{"formula": "hydroxyl-covered monoclinic HfO2(-111) with OH densities of 2.3 nm⁻² (terminal) and 2.3 nm⁻² (bridging)", "case": "surface O atom (bonded to 2 Hf, and to Ir of the adsorbate; 0.7 Å below the adsorbate-free surface's top heavy atom) beside the adsorbed product of the step O-H* + Ir(acac)3 → O-Ir(acac)2* + Hacac, 0.76 nm⁻² coverage", "xc": "PBEsol ΔSCF on r2SCAN+rVV10 geometries", "remark": "its lab check passed, but had no case like this; the product may have lower forms", "E_B(O 1s) (adsorbate-free surface E_vac = 0, calibrated to one experimental line) [eV]": 535.09, "binding energy offset of the oxygen 1s photoemission peak from the substrate's own peak [eV]": -0.26}
{"formula": "B ingress at the Sc-terminated (010) face of ScSi", "case": "axes c < a < b, 1.7 B atoms/nm², from its most stable site up to 2.15 Å deep to that 2.15 to 4.3 Å deep", "xc": "RPBE on rescaled rev-vdW-DF2 geometries", "remark": "not checked against measurements; run without spin, though it may be magnetic; metastable, as a structure with a displaced host atom lies over 1 eV lower; the saddle leads to a state with a displaced host atom; not the effective barrier, as the route passes a lower minimum that would trap the atom", "E_TS − E_IS without zero-point energy [eV]": 0.72}
{"formula": "a-In-Zn-O (cation ratio In:Zn = 2:1)", "case": "O atom (bonded to 2 In and 2 Zn; 2.72 Å from the defect) at an O vacancy holding two H (charge +2; as one H on metal and a hydroxyl; the missing O was bonded to 4 In; nearest metals In at 1.9 Å, In at 2.4 Å, In at 2.5 Å, In at 2.9 Å and Zn at 3.5 Å)", "xc": "r²SCAN", "remark": "such values missed their lab check; a learned potential made the glass", "NQCC C_Q for ¹⁷O [MHz]": 3.99, "asymmetry parameter of the nuclear quadrupole interaction": 0.78}
{"formula": "Ir growth on Ir(111) by thermal ALD with successive exposures to (1,5-cyclooctadiene)(cyclopentadienyl)iridium, O3 and H2", "case": "doses: 10 Pa for 2 s then 100 Pa for 10 s then 100 Pa for 10 s, with 5 s purges, cod: 1,5-cyclooctadiene", "xc": "a mean-field microkinetic model on optB88-vdW//rev-vdW-DF2 (worse than guessing on published processes)", "remark": "this model missed its lab check; the model has no sink for the precursor's carbon, so any that stays limits growth; no growth of Ir; that may be false, as this functional puts deposition too far uphill", "net growth per cycle (GPC) of Ir at 100 °C [atoms/nm²]": 0.00, "net growth per cycle (GPC) of Ir at 200 °C [atoms/nm²]": 0.0057}
{"formula": "B substituted at the Zr position in non-crystalline Ru50Zr50", "case": "avg. over sites", "xc": "PBEsol on r2SCAN geometries", "remark": "not checked against measurements; a learned potential made the glass; only 1 site gave a value", "site-substitution energy against elemental bulk B and Zr [eV]": 1.85}
{"formula": "interstitial O near the SiO2/Si(111) interface", "case": "0.7 Å deep on the Si side of interface 1, 2 Si bonds for q = 0, 2 Si bonds for q = -2, E_F = E_VBM(Si), μ from O2 molecules", "xc": "HSE06", "remark": "one site in one model; not checked against measurements", "E^f (q = 0) [eV]": -3.45}
{"formula": "Mo2C (dimolybdenum carbide)", "sg": "Pbcn, no. 60", "case": "Cl_i diffusion, Cl adjacent to 4 Mo and 3 C at the highest saddle of the three-dimensional diffusion path, with host C shifted out of lattice positions", "xc": "r²SCAN", "q_Bader(Cl) [e]": -0.75, "chlorine atomic volume V from Bader partitioning [Å³]": 13.6}
{"formula": "free-standing (-111) slab of monoclinic (P21/c) ZrO2 with 6 cation layers", "case": "bare slab, 2 Dy_Zr + 1 V_O per 44 Å² cell, Dy in the 2nd cation layer", "xc": "r2SCAN+rVV10", "remark": "not checked against measurements; includes a move of the O vacancy to the surface; the k-mesh can miss a band edge; 4f levels left out", "ionisation energy at the face closer to the dopants [eV]": 6.45, "VBM depth below the far-side vacuum level [eV]": 6.84, "electron affinity of the surface near the dopants [eV]": 2.42, "electron affinity E_ea of the film face away from the dopants [eV]": 2.81, "computed VBM–CBM gap (counting any surface states) [eV]": 4.03}
{"formula": "Pb at the Σ3 (111)[1-10] symmetric tilt grain boundary in fcc Cu", "case": "one solute atom per 0.66 nm²", "xc": "GGA-PBEsol", "remark": "only its sign in r2SCAN was checked against measurements", "Rice-Wang change in work of separation per solute atom, solute at its most stable site on either fracture surface (negative if embrittling) [eV]": -2.31}
{"formula": "amorphous Sc2O3", "case": "one Kr atom, at one cell's bottleneck, in a ring of 4 Sc and 4 O atoms, centred 1.62 Å from the nearest atom of the undisturbed glass, closest contact Kr to O 2.41 Å", "xc": "r2SCAN on r2SCAN+rVV10 geometries", "remark": "not checked against measurements; a learned potential made the glass; bonds of the glass change; a lower path may be missing", "overall permeation barrier along the optimal minimum-energy path (MEP) through the glass, referenced to the isolated gas species [eV]": 6.42, "E_a for diffusion (highest transition state on the easiest route through the glass vs. the most stable site) [eV]": 3.04}
{"formula": "adsorbed HBr on a bare β-Si3N4 (10-10) surface", "case": "undissociated, 0.76 molecules/nm²", "xc": "r2SCAN+rVV10", "remark": "at best metastable, as a reacted form is lower in r2SCAN+rVV10", "net charge of the adsorbed species by Bader partitioning [e]": 0.10, "vacuum level shift upon adsorption [eV]": -0.69}
{"formula": "decomposition of O2* to 2 O* on Al-terminated NiAl(100)", "xc": "rev-vdW-DF2", "remark": "not checked against measurements", "reaction energy with each species adsorbed separately [eV]": -4.57}
{"formula": "TiSi2 (titanium disilicide)", "sg": "Cmcm, no. 63", "case": "vacancy-mediated aluminum diffusion, on the Si site, paired with a V_Si, axes a < c < b", "xc": "r²SCAN", "remark": "not checked against measurements", "solute–vacancy binding energy (positive = attractive) [eV]": -0.07}
{"formula": "gaseous GaO", "case": "name: gallium monoxide", "xc": "binary-encounter-Bethe (BEB) theory on Hartree-Fock orbitals with an ωB97M-V threshold", "remark": "this method missed its lab check", "maximum total EI cross section [Å²]": 4.73}
{"formula": "gas-phase electron-impact cleavage of TaCl4(Me-amd) into TaCl4⁺ plus neutral dimethylacetamidinate with 2 e⁻ in the final state", "case": "Me-amd: N,N'-dimethylacetamidinato", "xc": "B2GP-PLYP-D3(BJ)//ωB97X-D3(BJ)", "remark": "not checked against measurements", "E_th (thermochemical, 0 K) [eV]": 11.46}
{"formula": "amorphous In-Ga oxide (In:Ga = 1:2)", "case": "O atom (bonded to 1 In and 2 Ga at 1.83 to 2.11 Å) (the higher in coupling of 2 such), defect-free, quenched sample 7", "xc": "r²SCAN", "remark": "such values missed their lab check; a learned potential made the glass", "NQCC C_Q for ¹⁷O [MHz]": 5.52, "asymmetry parameter of the nuclear quadrupole interaction": 0.36}